Computed values

With DD-r²SCANH, we obtain for C8H10N2O3 (Cc) (at 4 GPa) a calculated band gap of 4.51 eV.

Calculations on YScC3N6 (Cm) with r2SCAN meta-GGA yield a median energy of the optical transitions of 6.705 eV.

With r2SCAN meta-GGA, we obtain for Mn4Fe2PtNi3 (P4mm) (remark: doubtful: it relaxed to a cell whose proportions differ from the given one's by over 8%) a volume of 12.9 Å³ per atom.

With HSE12, we obtain for Sr2Ag2PSb (P-6m2) (at 1.5 GPa) a calculated band gap of 0.56 eV.

Calculations on Mg4BiSe2Cl (I4/mmm) with r2SCAN meta-GGA yield an electron effective mass of 0.31 electron masses.

Calculations on La2Cr2CSi2 (I4/mmm) (at 2 GPa) with r²SCAN+rVV10 yield a density of states within about 0.2 eV of the Fermi level of 0.724 states/eV per atom.

Calculations on Ta4RhFe3 (P4/mmm) (+2.25% shear strain between [100] and [001]) with HSE06 hybrid DFT yield a magnetic moment of 0.66 μB per atom.

With HSE06 hybrid DFT, we obtain for PbSnS2 (Amm2) (+2% biaxial strain in the (001) plane, other dimensions held) (remark: doubtful: the k-points may have missed a band edge, or a crossing of bands) a calculated smallest direct gap of 1.715 eV.

With DFT (PBEsol), we obtain for Mn2Co3Ge (P-3m1) (at 6 GPa) a bulk modulus of 256 GPa.

Calculations on Ba3La3InO9 (R3) with HSE12 yield a calculated band gap of 4.60 eV.

With optB88-vdW, we obtain for PbTa2O6 (lead metatantalate) (P4/mmm) a bulk modulus of 214 GPa.

Calculations on Ga4AlSb5 (Cm) with TPSS yield a calculated band gap of 0.25 eV. Measurements on Al0.2Ga0.8Sb (alloy, F-43m) find a band gap of 0.94 eV (300 K, cast ingot, p-type 8.6e17 to 2.8e18 cm-3, optical).

With DFT-LDA, we obtain for C8H5ClN4 (P-1) (at 1.5 GPa) a hole mass (harmonic mean over directions) of 2.094 m_e.

Calculations on tetragonal thallium indium ditelluride (I4/mcm) (-3% biaxial strain in the (100) plane) with DFT (PBEsol) yield an energy relative to the unstrained cell of 10.57 meV/atom and a mean in-plane stress, positive in tension of -1.826 GPa.

Calculations on Al5AsSb4 (I-4) with r2SCAN meta-GGA yield a transverse speed of sound in a polycrystal of 2.899 km/s and an elastic Debye temperature of 315.4 K.

With PBE0, we obtain for K2PbCl4 (potassium tetrachloroplumbate(II)) (C2/m) a calculated band gap of 5.13 eV.